Computed values

We ran PBEsol on r2SCAN geometries on dissolved Nb in TaSi2 (P6222) (rich limits set by the pure elements or spontaneous vacancies, ignoring other compounds) (remark: the same calculation in r2SCAN missed its lab check; this route is in doubt) and found that its activation energy for Ta-vacancy-mediated diffusion at equilibrium under Ta-rich conditions, referenced to the most stable site is 8.85 eV and its equilibrium Ea for Ta-vacancy-assisted diffusion from the ground-state site, Si-rich is 7.10 eV.